Calculated properties

crystal  space group  method  theoretical electronic band gap from the dielectric-dependent range-separated hybrid DD-RSH-CAM [eV]
LiTl3Cl6  Fm-3m  DD-RSH-CAM  4.00